Calculated properties

BiSbTe3 (#166), two-dimensional crystal, 2 layers; PBE+D3(BJ); ionisation energy: 4.87 eV
rock-salt TlBr (Fm-3m), (001) surface, 6.8 Å film; optB88-vdW; ionisation energy: 5.62 eV